Calculated properties

- hexagonal lanthanum(III) oxide, Ge–O complex (Ge_La–O_i), global-minimum configuration found for each charge state: r²SCAN (remark: the pair may not be bound; not checked against measurements) relaxation volume in charge state +1 with the Fermi level at the valence band maximum 0.2 Å³, relaxation volume ΔV_rel of the +1 charge state, Fermi energy at the conduction band edge 0.5 Å³, rate of change of the formation energy with equibiaxial tensile strain in (001), charge +1, Fermi level at the top of the valence band 227 meV/%, strain derivative of the defect formation energy for uniaxial stress along [100] (tensile strain positive), charge state +1, EF at the VBM, minimum over defect orientations -31 meV/%, max ∂E_form/∂ε for [100] uniaxial stress, tension positive, maximum taken over orientations, charge state q = +1, εF = VBM 82 meV/%
- diamond (carbon), substitutional Re impurity (Re_C), charge +1, spin 1, about Td symmetry, nucleus: Re with 12 C at 1.85 to 2.59 Å, part of the defect and with the most spin: r²SCAN on HSE06 geometries spin density integrated over the atom's Voronoi cell 1.417 electrons
- Ca/Ge co-doped zinc-blende AlN (4.17% Ca and 4.17% Ge, as fractions of cation sites), stress-free, Al44Ca2Ge2N48 SQS supercell, one configuration: r²SCAN+rVV10 (remark: the same calculation in HSE06 missed its lab check) calculated Eg (counting any defect levels) 2.59 eV
- Ga-Zn-O in the amorphous phase (Ga:Zn at. ratio 1:1), O atom (neighbours Ga at 1.81 Å (which has 4 O), Ga at 1.82 Å (4 O), Zn at 2.03 Å (5 O)), undefected host, quenched structure no. 5: r²SCAN (remark: not checked against measurements; a learned potential made the glass) O 1s BE shift (initial state only) vs. mean O BE of the defect-free film -0.14 eV
- a free-standing (101) film of 6 cation layers cut from tetragonal (P42/nmc) ZrO2, indexed on a 3.6 × 3.6 × 5.2 Å cell, 1×2 cell, bare, doped with 2 Al for Zr and 1 O vacancy per 91 Å² cell, dopants in the second cation layer: r²SCAN+rVV10 (remark: this method missed its lab check; includes a move of the O vacancy to the surface) dopant segregation energy referenced to the central layers of the film (negative values favour segregation) -0.517 eV per Al
- bare (111)-oriented aluminum surface, I atom (bonded to Si, and to Al of the surface; one of 2 alike) of intact adsorbed SiH2I2, adsorption density 0.91 nm⁻²: PBEsol ΔSCF on r²SCAN+rVV10 geometries (remark: not checked against measurements) I 3d5/2 BE shift (after adding the work function of the surface without adsorbates, reference: I attached to Si in SiH2I2 vapor) -3.05 eV
- V_Si near the interface of HfO2 over SiO2 on Si(110), in Si, 4.4 Å from interface 1 (upper Si(110) face in contact with SiO2), site coordinated by 4 Si: HSE06 (remark: one site in one model; a nearby site is lower; a lower state of another sort isn't counted; this method missed its lab check) optical (vertical) transition level ε_opt(+1→0) above the valence band edge of Si 0.58 eV, E_relax after vertical transition (+1 → 0) 0.56 eV, configuration-coordinate difference ΔQ between the +1 and 0 charge states 9.5 amu^½ Å
- Sn in the Σ5 (001) twist grain boundary of FCC Rh, solute coverage of one atom per 0.72 nm²: RPBE (remark: the same calculation in r2SCAN missed its lab check) segregation energy at the most stable site, relative to a substitutional site in bulk Rh (negative = favorable segregation) -0.52 eV
- In-Ga-O in the amorphous phase (In:Ga at. ratio 1:5), Ga atom (bonded to 5 O at 1.87 to 2.04 Å), undefected host, quenched structure no. 8: HSE06 on r²SCAN geometries (remark: such values missed their lab check; a learned potential made the glass) C_Q(⁷¹Ga) 9.6 MHz
- zinc-blende GaP (F-43m), Mg on Ga's site next to a vacancy of P, charge -1, spin 1/2, about Cs symmetry, nucleus: Ga with 4 P at 2.35 to 2.36 Å, 3.95 Å from the atom with the most spin, mean of 2 alike: PBEsol on HSE06 geometries spin density integrated over the atom's Voronoi cell 0.025 electrons
- HBr adsorbed on bare tetragonal SrTiO3(001), TiO2-ended, coverage 0.83 per nm², reacted: split into Br (on Ti) and H (on O), 1 Br-H bond opened: rev-vdW-DF2//r²SCAN+rVV10 (remark: not checked against measurements; the real surface's reconstruction is left out; other products may be lower) reaction energy for chemisorption from the gas, with reaction at the surface (negative = exothermic) -1.75 eV
- CH3C(CH2)(CH3)N(ads) → CH3C(CH2)CH3(ads) + N(ads) on Si-terminated Mo3Si(110) at an N precoverage of 14.8 nm⁻², in-plane cell area 1.35 nm²: optB88-vdW//rev-vdW-DF2 (remark: not checked against measurements; the surface itself rearranges; the layer rearranges into a lower form than its reference; the layer has a lower arrangement that the search missed; may include a further rebuilding of the surface) reaction energy for separately adsorbed reactants and products 1.52 eV
- amorphous In-Ga-Zn oxide (In:Ga:Zn = 1:2:1), nearest metal to an H on metal at an O vacancy holding one H (charge -1; with two electrons trapped on metals): HSE06 ΔSCF on r²SCAN geometries (remark: not checked against measurements; a learned potential made the glass; some sites may ionize in a larger cell; some sites aren't minima in HSE06; some sites include a lasting rearrangement of the glass; most sites are probably less stable than at charge +1) 1σ of the Ga 2p CLS (N = 15 sites with Ga as that atom) 0.28 eV
- amorphous In-Ga-Zn oxide (In:Ga:Zn = 2:1:3), Zn atom (bonded to 4 O; to 5 O without the defect; 2.85 Å from the defect) at an O vacancy holding two H (charge 0; as two H on metals; the missing O was bonded to 2 In and 2 Zn; nearest metals In at 2.2 Å, In at 2.2 Å, Zn at 2.4 Å, Zn at 3.1 Å and Zn at 3.1 Å): r²SCAN (remark: not checked against measurements; a learned potential made the glass; with the core hole its sign may differ) Zn 1s BE shift (initial state only) vs. mean Zn BE of the defect-free film 0.24 eV, initial-state Zn 1s core-level binding energy shift relative to the same atom in the defect-free structure 0.23 eV
- β-Si3N4(10-10) with 4.5 NH2 and 4.5 NH per nm², after adsorbing 4.5 HF per nm², surface area of 1.32 nm² per cell: rev-vdW-DF2//r²SCAN+rVV10 shift of the vacuum level from the unmodified surface, relative to the potential deep in the slab 0.24 eV
- bare (010) β-Ga2O3, C atom (in C2H6Ga; bonded to 3 H and Ga; C-Ga 1.97 Å) of reacted GaMe3 (split into C2H6Ga (on O) and CH3 (on Ga)), adsorption density 0.73 nm⁻²: r²SCAN ΔSCF on r²SCAN+rVV10 geometries (remark: not checked against measurements; the surface is metastable, as it has a lower form; other products may be lower) C 1s core-level shift relative to C bonded to 3 H and Ga in gas-phase GaMe3 0.34 eV, initial-state contribution to the C 1s core-level shift relative to C bonded to 3 H and Ga in gaseous GaMe3 1.66 eV, C 1s CLS final-state contribution (ref. C bonded to 3 H and Ga, gaseous TMGa) -1.32 eV
- perovskite cell of 8 PbTiO3 units with 6 of its titanium atoms replaced by zirconium, single SQS cell, no applied stress, space group Cc, pseudocubic a ≤ b ≤ c, one domain, 0 K, clamped lattice: r²SCAN+rVV10 with PBEsol's Born charges and ε∞ (remark: this method missed its lab check; the cell is polar, so this may be a frozen ferroelectric's response) smallest principal component of the static permittivity tensor 45.2, intermediate principal component of the diagonalized static dielectric tensor 109, maximum static dielectric eigenvalue ε_max 132
- interstitial H near the interfaces of the ZrO2/SiO2 stack on Si(001), first SiO2/ZrO2 interface (no. 2), 0.7 Å into the amorphous SiO2, 1 O bonding in the +1 charge state, 1 Zr bonding in the -1 charge state: HISS (remark: one site in one model; the H stays a proton, with its electrons on the stack's own atoms; its depth differs with its charge; the same calculation in HSE06 missed its lab check) effective correlation energy U for defect charge q = 0 -4.08 eV
- W(110) with no preadsorbed species, band of the Mo-O stretch of O bonded to Mo and two W (mixed with the symmetric W-O stretch of O bonded to Mo and two W; one mode per cell) at the reacting site after the step MoO2Cl2 → MoO2Cl* + Cl*, in-plane cell area of 1.1 nm²: rev-vdW-DF2 (remark: the product may have lower forms) average length of the bonds undergoing the stretching vibration 1.961 Å
- 2H-tungsten(IV) selenide, O–H complex (O_Se–H_i), 2H polytype, at the measured lattice, charge +1, C3v symmetry, atom: the defect's O, with 1 H and 3 W as neighbours: r²SCAN on-site IFC along the stiffest principal axis (rest of the lattice fixed) 57.9 eV/Å², on-site IFC (intermediate axis, other atoms fixed) 12.4 eV/Å², minimum principal value of the onsite force-constant tensor Φii (all other atoms clamped) 12.2 eV/Å²
- V adatom on Mo(110): r²SCAN+rVV10 (remark: this method missed its lab check on barriers; functionals disagree on its spin) minimum activation energy for surface diffusion by hopping 0.410 eV
- amorphous In-Zn oxide (In:Zn = 1:2), O atom (bonded to 1 In and 3 Zn; 3.38 Å from the defect) at an O vacancy holding one H (charge +1; as H on metal; the missing O was bonded to 4 Zn; nearest metals Zn at 1.9 Å, Zn at 1.9 Å, Zn at 2.4 Å, Zn at 3.1 Å and Zn at 3.2 Å): HSE06 on r²SCAN geometries (remark: such values missed their lab check; a learned potential made the glass) ¹⁷O quadrupolar coupling constant C_Q -3.64 MHz
- Ge(001)-(2×1) with all other surface sites capped by H, reaction Si2H5* + H* → SiH2* + SiH4(g) (elimination from an adsorbed fragment; the group's SiH3 leaves with the other site's H, and its Si atom bonds to that site) at neighbouring atoms of two dimers in one row (Ge-Si2H5 and Ge-H), A = 2.56 nm² per surface cell: r²SCAN+rVV10 (remark: not checked against measurements; a lower path may exist) activation energy 2.51 eV, reverse reaction barrier relative to the adsorbed product state 1.62 eV
- Co(CO)3(NO) on NH-covered TiN(111) (θ = 1 ML NH, next-layer N sites), molecularly adsorbed at 1.08 per nm²: r²SCAN+rVV10 (remark: not checked against measurements; an idealized termination) E_ads (negative for stable adsorption) -0.55 eV